{"formula": "gas-phase dissociation InMe2(NEt2)⁻ → InMe2 + NEt2⁻", "xc": "ωB97M-V//ωB97X-D3(BJ)", "remark": "not checked against measurements", "E_diss at 0 K [eV]": 2.32}
{"formula": "elimination of a neutral Cl atom from gaseous InCl₃(PH₃)⁻ (a loosely bound anionic complex) to form InCl₂(PH₃)⁻", "xc": "ωB97M-V//ωB97X-D3(BJ)", "remark": "not checked against measurements", "E_diss at 0 K [eV]": 2.78}
{"formula": "the gas-phase dissociation GaHFCl⁻ → GaHF + Cl⁻", "xc": "ωB97M-V//ωB97X-D3(BJ)", "remark": "not checked against measurements", "E_diss at 0 K [eV]": 1.87}
{"formula": "gas-phase dissociation BEtCl⁻ → BCl + C2H5⁻", "xc": "ωB97M-V//ωB97X-D3(BJ)", "remark": "not checked against measurements", "E_diss at 0 K [eV]": 3.54}
{"formula": "RuF₂(CO)₄⁺ → F⁺ + RuF(CO)₄ in the gas phase", "xc": "ωB97M-V//ωB97X-D3(BJ)", "remark": "not checked against measurements", "E_diss at 0 K [eV]": 12.25}
{"formula": "gas-phase dissociation V(NMe2)3⁺ → V(NMe2)2⁺ + NMe2", "xc": "ωB97M-V//ωB97X-D3(BJ)", "remark": "not checked against measurements", "E_diss at 0 K [eV]": 3.08}
{"formula": "gas-phase dissociation Ru(CO)3(CNMe)⁺ → Ru(CO)2(CNMe)⁺ + CO", "case": "CNMe: methyl isocyanide", "xc": "ωB97M-V//ωB97X-D3(BJ)", "remark": "not checked against measurements; far from the other functionals", "E_diss at 0 K [eV]": 1.54}
{"formula": "gas-phase dissociation GeH3(OtBu)⁺ → GeH2(OtBu)⁺ + H", "xc": "ωB97M-V//ωB97X-D3(BJ)", "remark": "not checked against measurements", "E_diss at 0 K [eV]": 1.36}
{"formula": "gas-phase dissociation Ni(MeCp)(allyl)⁺ (rearranged) → Ni(MeCp) + allyl⁺", "xc": "ωB97M-V//ωB97X-D3(BJ)", "remark": "not checked against measurements", "E_diss at 0 K [eV]": 4.32}
{"formula": "the gas-phase dissociation InH2(OMe)⁻ → InH2 + OCH3⁻", "xc": "ωB97M-V//ωB97X-D3(BJ)", "remark": "not checked against measurements", "E_diss at 0 K [eV]": 2.50}
{"formula": "gas-phase dissociation AlH2(OtBu)⁻ → AlH(OtBu)⁻ + H", "xc": "ωB97M-V//ωB97X-D3(BJ)", "remark": "not checked against measurements; the ion is at best metastable", "E_diss at 0 K [eV]": 2.42}
{"formula": "gas-phase dissociation Mo(O)Me⁺ → MoMe + O⁺", "xc": "ωB97M-V//ωB97X-D3(BJ)", "remark": "not checked against measurements", "E_diss at 0 K [eV]": 12.25}